With RPBE ΔSCF on r²SCAN+rVV10 geometries, we obtain for a surface Co atom (bonded to H and 9 Co, and to As of the adsorbate; 0.1 Å above the adsorbate-free surface's top heavy atom) beside reacted AsH3 (split into As (on Co) and 3 × H (on Co)) on adsorbate-free Co (0001) facet (coverage 1.19 × 10¹⁴ cm⁻²) (remark: its lab check passed, but had no case like this; its calibration, in a metal, may not carry over; other products may be lower; about the mean of a spin-split line) an E_B(Co 2p3/2) (E_F = 0, calibrated to one experimental line) of 778.17 eV.
Calculations on a surface Co atom (bonded to H and 7 Si; 0.6 Å below the adsorbate-free surface's top heavy atom) beside reacted B2H6 (split into B2H5 (on Co and Si) and H (on Co)) on adsorbate-free CoSi2(111) cut to expose an intact Si-Co-Si sandwich layer (coverage 0.91 × 10¹⁴ cm⁻²) with RPBE ΔSCF on r²SCAN+rVV10 geometries (remark: its lab check passed, but had no case like this; its calibration, in a metal, may not carry over; other products may be lower) yield an E_B(Co 2p3/2) (E_F = 0, calibrated to one experimental line) of 778.56 eV.